Computed values

| compound | space group | system | experiment | functional | remark | result |
|---|---|---|---|---|---|---|
| hexagonal NiPd | #187 | - | - | EAM (force field) | - | shear modulus (Hill average) 45.73 GPa; Young's modulus (Hill average) 124.7 GPa; elastic constant C11 228.4 GPa; elastic constant C12 136.7 GPa; elastic constant C13 98.59 GPa; elastic constant C33 245.6 GPa |
| HfTiO4 | P-4m2 | at 12 GPa | - | LDA | - | hole mass (harmonic mean over directions) 1.288 m_e |
| NiAs2 | Pa-3 | on the lattice of PtAs2 | - | r2SCAN | - | lowest optical phonon at the zone centre (negative if imaginary) 96.71 cm⁻¹ |
| rhombohedral ordered In0.5Ga0.5Se0.5Te0.5 | #160 | (0001) plane strained biaxially by -3% | - | LDA | without LO-TO splitting | top optical phonon 267 cm-1 |
| rhombohedral GaAlO3 | #161 | - | - | PBE | - | hole mass (harmonic mean over directions) 1.512 m_e |
| monoclinic Ti2P2As3Br3 | #8 | lattice parameters set to Ti2P2As3I3 values | - | PBE+D3(BJ) | - | density of states within about 0.2 eV of the Fermi level 0.430 states/eV per atom |
| orthorhombic Ti2CuAl | #47 | +4.5% shear deformation between [001] and [100] | - | PBE | - | density of states within about 0.2 eV of the Fermi level 1.021 states/eV per atom; energy relative to the unstrained cell 4.087 meV/atom; shear stress 1.879 GPa |
| tetragonal titania (TiO2) | #136 | lattice parameters set to SnO2 values | unstrained TiO2 (anatase, I41/amd): hole mass 0.8 m_e (298 K) | revTPSS | - | hole mass (harmonic mean over directions) 2.331 m_e |